DFT results

Task: estimate the r2SCAN+rVV10 result for a surface Ni atom (bonded to 6 Al and 4 Ni, and to 2 Si of the adsorbate; 0.1 Å above the adsorbate-free surface's top heavy atom) beside intact adsorbed Si2H6 on bare NiAl (110) substrate (coverage 1.08 per nm²) (remark: partly dissociated, with a bond stretched by over 18%).
Answer: smallest bond length d(Ni–Al) 2.54 Å, largest bond length d(Ni–Al) 2.59 Å, shortest Ni–Ni bond 2.85 Å, maximum bond distance r_max(Ni–Ni) 2.98 Å and nickel–silicon bond distance to the adsorbate 2.28 Å